Calculated properties

Compound	System	Functional	Remark	Result
formation of Ir* and F* from IrF* on the Ir(211) surface with O preadsorbed at an areal density of 11.0 nm⁻²	in-plane cell area 1.09 nm²	harmonic transition-state theory on optB88-vdW//rev-vdW-DF2	the same calculation in rev-vdW-DF2 missed its lab check on clean surfaces' barriers; the layer rearranges into a higher form than its reference, and a lower one may exist; the barrier may be too high, as the path starts above the reactants' lowest state; the search may have missed a lower arrangement of the layer	log10(k_1/s⁻¹), forward step, T = 200 °C 7.5; log10(k_1/s⁻¹), forward step, T = 300 °C 8.2; log10(k_1/s⁻¹), forward step, T = 400 °C 8.8
clean Mo(110) surface	C atom (bonded to 3 H and C; one of 2 alike) of intact adsorbed 3-hexyne, surface coverage 0.89 nm⁻²	RPBE ΔSCF on r2SCAN+rVV10 geometries	not checked against measurements	core-level C 1s binding-energy shift (relative to C bonded to 3 H and C in gaseous hexyne, after adding the adsorbate-free surface's work function) -1.22 eV
an extra Li atom in porous organosilicate glass (SiCOH) with two methyl groups to three Si	charge 0, mean over cells' lowest sites	HSE06 on r2SCAN geometries	not checked against measurements; the glass is a bond-switching model	insertion energy relative to an isolated Li atom -0.47 eV
zinc-blende gallium arsenide	erbium-for-gallium substitution, neutral charge state, defect density 1×10²⁰ cm⁻³	r2SCAN + T-matrix and Boltzmann transport	this method missed its lab check	κ_L at 200 K 27.4 W/(m·K); κ_L at 400 K 16.1 W/(m·K); κ_L at 600 K 11.5 W/(m·K)
CHC* → C2* + H* step on the Si-terminated PtSi(011) slab (axes b < a < c)	-	RPBE//rev-vdW-DF2	-	E_TS − E_IS, with the adsorbed reactant as initial state 2.19 eV
α-Al2O3 (0001) (hydroxylated, bridging OH: 15.3 nm⁻²)	O atom (in C2H6AlO3; bonded to 2 O) of the adsorbed product of the step O-AlMe2* + O3 → O-AlMe(CH2-OOOH)* (earlier: AlMe3 monomer binds at O-H and loses Me as CH4), surface coverage 0.73 nm⁻²	r2SCAN ΔSCF on r2SCAN+rVV10 geometries	its lab check passed, but had no case like this; the product may have lower forms; less sure, as electrons probably drifted into a level that the hole pulls down	O 1s XPS peak position on a binding-energy scale zeroed at the adsorbate-free surface's vacuum level and calibrated with one measured line 538.38 eV; XPS chemical shift of O 1s from the substrate component 4.14 eV; O 1s final-state shift vs. the substrate line -0.23 eV
TiF(ads) on Al3Ti(110) with Al termination	-	rev-vdW-DF2	-	shortest adsorbate-to-substrate Ti–Al bond distance 2.67 angstrom; Ti–F bond length in the adsorbate 1.79 angstrom
amorphous In-Ga-Zn oxide (In:Ga:Zn = 4:2:3)	O atom (bonded to 2 In and 1 Zn; 3.05 Å from the defect) at an O vacancy (charge 0; the missing O was bonded to 2 In and 2 Zn; nearest metals In at 2.1 Å, Zn at 2.1 Å, Zn at 2.6 Å, In at 3.2 Å and In at 3.5 Å)	LAK on r2SCAN geometries	such values missed their lab check; a learned potential made the glass; it may ionize in a larger cell; includes a lasting rearrangement of the glass	¹⁷O quadrupole coupling constant (C_Q) -4.38 MHz